DFT results

Calculations on C11H12ClNO4S (P-1) with r2SCAN+rVV10 yield a nearest-neighbour bond length d(C–H) of 1.08 angstrom, a d_NN(C–C) of 1.34 angstrom, a nearest-neighbour bond length d(C–O) of 1.34 angstrom, a nearest-neighbour bond length d(C–N) of 1.39 angstrom, a nearest-neighbour bond length d(O–S) of 1.44 angstrom and a nearest-neighbour bond length d(C–Cl) of 1.73 angstrom.
Calculations on K3ThF7 (Cm) with DFT (r2SCAN) yield a nearest-neighbour bond length d(Th–F) of 2.28 angstrom and a nearest-neighbour bond length d(K–F) of 2.61 angstrom.
Calculations on MoCuTeO₆ (P2₁2₁2, No. 18) with r2SCAN+U+rVV10 yield a nearest-neighbour bond length d(Mo–O) of 1.71 angstrom, a nearest-neighbour bond length d(Te–O) of 1.89 angstrom and a nearest-neighbour bond length d(Cu–O) of 1.94 angstrom.
Calculations on Fe₃Zn₂MgO₈ (R3̄m, No. 166) with r2SCAN+U yield a nearest-neighbour bond length d(Zn–O) of 1.96 angstrom, a nearest-neighbour bond length d(Fe–O) of 1.99 angstrom and a nearest-neighbour bond length d(Mg–O) of 2.06 angstrom.